Simulation summary

With CCSD(T)//ωB97X-D3(BJ), we obtain for gas-phase dissociative attachment (e + HNiPr₂ → CH₃⁻ + CH₃CHNHCH(CH₃)₂) (parent molecule: diisopropylamine) (remark: not checked against measurements) a thermodynamic energy threshold E_thr at 0 K of 3.39 eV.
With r²SCAN-D4//ωB97X-D3(BJ), we obtain for the gas-phase dissociative electron attachment e⁻ + SnCl(OMe) → SnCl⁻ + OCH3 (remark: not checked against measurements) a thermodynamic energy threshold E_thr at 0 K of 1.86 eV.
With CCSD(T)//ωB97X-D3(BJ), we obtain for the gas-phase dissociative electron attachment e⁻ + GaMe2(O2CH) → GaMe2 + O2CH⁻ (remark: not checked against measurements) a thermodynamic energy threshold E_thr at 0 K of 1.72 eV.
Calculations on the gas-phase dissociative electron attachment e⁻ + tBuCHO → CH3C(CH2)(CH3)CHO⁻ (rearranged) + H (parent molecule: 2,2-dimethylpropanal) with B2GP-PLYP-D3(BJ)//ωB97X-D3(BJ) (remark: not checked against measurements) yield a thermodynamic energy threshold E_thr at 0 K of 3.25 eV.
With B2GP-PLYP-D3(BJ)//ωB97X-D3(BJ), we obtain for the gas-phase ion-pair formation e⁻ + AlMe3(NMe3) → AlMe2(NMe3)⁺ + CH3⁻ + e⁻ (remark: not checked against measurements) a thermodynamic energy threshold E_thr at 0 K of 8.26 eV.
With PBE0-D3(BJ)//ωB97X-D3(BJ), we obtain for the gas-phase dissociative electron attachment e⁻ + Ru(chd)(CO)2 → Ru(CO)2⁻ + chd (chd: 1,3-cyclohexadiene) (remark: not checked against measurements) a thermodynamic energy threshold E_thr at 0 K of 1.37 eV.
Calculations on the gas-phase dissociative ionization e⁻ + GaH2(NMe3) → GaH(NMe3) + H⁺ + 2 e⁻ with r²SCAN-D4//ωB97X-D3(BJ) (remark: not checked against measurements) yield a thermodynamic energy threshold E_thr at 0 K of 15.76 eV.
Calculations on the gas-phase ion-pair formation e⁻ + MoMeF5 → MoMeF4⁺ + F⁻ + e⁻ with B2GP-PLYP-D3(BJ)//ωB97X-D3(BJ) (remark: not checked against measurements; a ground state's spin is unsure) yield a thermodynamic energy threshold E_thr at 0 K of 9.10 eV.